## *HCOO → *CO₂ + *H over Cu(111)
rev-vdW-DF2 results
remark: this method missed its lab check
activation energy from the adsorbed reactant: 1.09 eV

## reaction Mo((CH3)3CN)2(N(CH3)2)2* → Mo((CH3)3CN)2(CH3NCH2)(N(CH3)2)* + H* on Mo(110) precovered with 1.7 N(CH3)2 per nm², 1.75 nm² cell
r²SCAN+rVV10//rev-vdW-DF2 results
remark: the same calculation in rev-vdW-DF2 missed its lab check on clean surfaces' barriers
activation energy from the adsorbed reactant: 0.46 eV
transition-state energy relative to the gas-phase reactant: -4.19 eV
ETS(covered) − ETS(clean), both relative to the gas phase: 0.64 eV

## *SiHCl₂ → *SiHCl + *Cl over Rh(111)
optB88-vdW//rev-vdW-DF2 results
remark: the same calculation in rev-vdW-DF2 missed its lab check
activation energy from the adsorbed reactant: 0.09 eV

## reaction AlH(N(CH3)2)* → AlH* + N(CH3)2* on Al-terminated γ-TiAl(110)
r²SCAN+rVV10//rev-vdW-DF2 results
remark: the same calculation in rev-vdW-DF2 missed its lab check; the slab's lower magnetic state isn't used
activation energy from the adsorbed reactant: 0.83 eV

## the reaction Al(C2H5)2F* → Al(C2H5)2* + F* on Al/Ni-terminated NiAl(110)
RPBE//rev-vdW-DF2 results
activation energy from the adsorbed reactant: 0.44 eV
transition-state energy relative to the gas-phase reactant: 0.02 eV

## the reaction SiCl4* → SiCl3* + Cl* on Si-terminated TiSi(210) (axes b < c < a)
optB88-vdW//rev-vdW-DF2 results
remark: the same calculation in rev-vdW-DF2 missed its lab check
activation energy from the adsorbed reactant: 0.35 eV
transition-state energy relative to the gas-phase reactant: -0.31 eV

## *CH₃C(O)CHCCHC → *CH₂C(O)CHCCHC + *H over Ru(0001)
optB88-vdW//rev-vdW-DF2 results
remark: the same calculation in rev-vdW-DF2 missed its lab check
activation energy from the adsorbed reactant: 0.55 eV

## decomposition of surface-bound Al(C₂H₅)₃Br to surface-bound Al(C₂H₅)₂Br and C₂H₅ on aluminum-terminated Al₃Ti(110)
optB88-vdW//rev-vdW-DF2 results
remark: the same calculation in rev-vdW-DF2 missed its lab check; only an estimate, as no saddle converged; a reactant or product has no intact minimum
activation energy from the adsorbed reactant: 0.30 eV

## HF* → F* + H* on Ir(211)
optB88-vdW//rev-vdW-DF2 results
remark: the same calculation in rev-vdW-DF2 missed its lab check
activation energy from the adsorbed reactant: 0.34 eV
transition-state energy relative to the gas-phase reactant: 0.05 eV

## dissociation of adsorbed CH₃NH into adsorbed CH₂NH and H on the Al/Ir-terminated IrAl(110) surface
optB88-vdW//rev-vdW-DF2 results
remark: the same calculation in rev-vdW-DF2 missed its lab check
activation energy from the adsorbed reactant: 0.75 eV

## decomposition of surface-bound SiH₂CH₃ to surface-bound CH₃ and SiH₂ on silicon-terminated TaSi₂(101̄2)
rev-vdW-DF2 results
remark: this method missed its lab check
activation energy from the adsorbed reactant: 1.06 eV

## the reaction Mo(CH3C(CH2)(CH3)N)* → Mo* + CH3C(CH2)(CH3)N* on Si-terminated Mo3Si(110)
r²SCAN+rVV10//rev-vdW-DF2 results
remark: the same calculation in rev-vdW-DF2 missed its lab check; the saddle has no imaginary mode on a rigid slab; an earlier saddle may be higher
activation energy from the adsorbed reactant: 0.94 eV

## elementary step Pt(CH₃C(O)CHC(CH₂)O)(ads) → Pt(ads) + CH₃C(O)CHC(CH₂)O(ads) on the Pt(111) surface
RPBE//rev-vdW-DF2 results
activation energy from the adsorbed reactant: 0.95 eV

## the reaction COOH* → CO2* + H* on Si-terminated NbSi2(10-12)
optB88-vdW//rev-vdW-DF2 results
remark: the same calculation in rev-vdW-DF2 missed its lab check
activation energy from the adsorbed reactant: 0.75 eV

## the reaction Mo(NH3)Cl3* → MoCl3* + NH3* on Mo/N-terminated β-Mo2N(001)
r²SCAN+rVV10//rev-vdW-DF2 results
remark: the same calculation in rev-vdW-DF2 missed its lab check; may include the slab's own magnetism; the barrier may be far too high, as the path may not begin at the reactant's lowest pose
activation energy from the adsorbed reactant: 0.50 eV

## *CH₃CH₂CH₂ → *CH₃CHCH₂ + *H over Co(0001)
rev-vdW-DF2 results
remark: this method missed its lab check
activation energy from the adsorbed reactant: 0.15 eV